Simulation summary

## HgAs2 [P-3m1]
HSE06+D3 results
ΔE_f: 0.09 eV per atom